Computed values

Q: What does HSE06 on r2SCAN+rVV10 geometries give for Mg-doped polar orthorhombic Hf<sub>0.5</sub>Zr<sub>0.5</sub>O<sub>2</sub> (Pca2₁) with Mg on 6.25% of cation sites and charge-compensating vacancies on 3.12% of O sites (in-plane cell vectors of the polar phase's (001) plane scaled by +2% biaxial strain, own orientation of lowest energy, one special quasi-random Hf<sub>15</sub>Zr<sub>15</sub>Mg<sub>2</sub>O<sub>62</sub> cell) (remark: not checked against measurements)?
A: The computed band gap (counting any defect levels) is 5.3 eV.